- orthorhombic SrCa₂Pt₂ [Cmc2₁, no. 36]: r²SCAN wavelength (dip in reflectance) 440 nm, reflectance (dip in reflectance) 33 %